Simulation summary

compound; symmetry; system; functional; remark; result
Na2TlPSe4; I-42m; -; r²SCAN+SOC; -; atomic volume 28.3 Å^3/atom
PdNiCl₆; R3̄; -; GGA-PBEsol; not the ground state; lowest optical phonon frequency at Γ (imaginary shown as negative) 87.79 cm-1
W₃MoS₃Se₅; P3m1; at p = 4.5 GPa; GFN1-xTB (tight binding); -; atomic volume 17.1 Å^3/atom
GeNH6F; R3m; -; DD-PBE0; -; computed bandgap energy 8.67 eV
Mo₂CrS₂Se₄; P3m1; -; rVV10; "not the ground state; doubtful; without LO-TO splitting"; highest optical phonon frequency at Γ 428 cm-1
BaCa4Te5; C2/m; -; r²SCAN; -; atomic volume 34.7 Å^3/atom
YScZn₂; P4/mmm; -; r²SCAN; doubtful; ρ0 × λ (∥ c) 22.78 10⁻¹⁶ Ω m²
Zr2CoAl8; P4/mmm; -; GGA-PBEsol; -; atomic volume 16.2 Å^3/atom